Computed values

RPBE//rev-vdW-DF2 predicts that CHCHCHCHCCC* on Mo(110) (remark: the same calculation in rev-vdW-DF2 missed its lab check) has an E_form using CH4 gas and H2 gas as references of 8.06 eV.
LAK ΔSCF on r2SCAN geometries predicts that an O atom (neighbours In at 2.02 Å (which has 5 O), In at 2.09 Å (5 O), In at 2.10 Å (3 O); 2.88 Å from the defect) at an O vacancy (charge 0; the missing O was bonded to 1 In and 2 Zn; nearest metals In at 1.7 Å, Zn at 1.7 Å, Zn at 2.6 Å, In at 3.5 Å and In at 3.6 Å) in amorphous indium zinc oxide with an atomic In:Zn ratio of 5:1 (remark: not checked against measurements; a learned potential made the glass) has an oxygen 1s core-level binding energy minus its mean value in the film without defects of 0.05 eV.
HSE06-D3(BJ)//r2SCAN+rVV10 predicts that the etch step (*Ge)3GeCl + NH3(g) → (*Ge)3Ge(NH2) + HCl(g) (NH3 replacing Cl) on chlorine-terminated germanium (111) with one Ge-Cl bond per top-layer atom (supercell cross-section 1.25 nm²) (remark: r2SCAN+rVV10 missed its lab check on barriers; other bonds change too) has an activation energy Ea with respect to the adsorbed reactant state of 0.73 eV, a TS energy relative to isolated reactants of 0.60 eV, an Ea,rev (from an intermediate) of 0.47 eV and an effective barrier (largest energy rise from an earlier to a later state along the pathway, including desorption) of 0.75 eV.
DFT-HSE06 gives an Os dopant on a Si site (OsSi) in β-silicon nitride (total magnetic moment 0 μB for q = -2 and 1 μB for q = -3) (remark: one charge is never the lowest (negative U); the spin is unsure) a generalised configuration coordinate offset ΔQ between the -2 and -3 charge states of 2.60 amu^½ Å and a largest atomic displacement between the -2 and -3 charge states of 0.36 angstrom.